{"formula": "low-cristobalite SiO2(101) surface with 4.9 F per 100 Å²", "case": "etch step (*O)3SiF + FNO(g) → (*O)2SiF2 + *ONO (FNO breaking the Si-O back bond), 1.63 nm² surface cell", "xc": "transition-state theory on RPBE//r2SCAN+rVV10", "remark": "r2SCAN+rVV10 missed its lab check on barriers; a lower path may exist", "log₁₀[r(1 Torr, 25 °C)/s⁻¹] for reaction from the gas phase (r per free site)": -18.7, "log₁₀[r(1 Torr, 250 °C)/s⁻¹] for reaction from the gas phase (r per free site)": -10.1, "log₁₀[r(1 Torr, 600 °C)/s⁻¹] for reaction from the gas phase (r per free site)": -5.4}